{"compound": "gaseous As(OH)3", "system": "name: trihydroxyarsine", "method": "G0W0@ωB97X-D3(BJ)//ωB97X-D3(BJ)", "remark": "not checked against measurements", "ionisation energy of occupied level 10, counted from the highest, degenerate levels grouped [eV]": 20.8, "ionisation energy of occupied level 11, counted from the highest, degenerate levels grouped [eV]": 31.1, "ionisation energy of occupied level 12, counted from the highest, degenerate levels grouped [eV]": 32.3}
{"compound": "gaseous AsEt3", "system": "name: triethylarsine", "method": "G0W0@ωB97X-D3(BJ)//ωB97X-D3(BJ)", "remark": "not checked against measurements", "ionisation energy of occupied level 10, counted from the highest, degenerate levels grouped [eV]": 20.1, "ionisation energy of occupied level 11, counted from the highest, degenerate levels grouped [eV]": 21.1, "ionisation energy of occupied level 12, counted from the highest, degenerate levels grouped [eV]": 24.0, "ionisation energy of occupied level 13, counted from the highest, degenerate levels grouped [eV]": 24.6}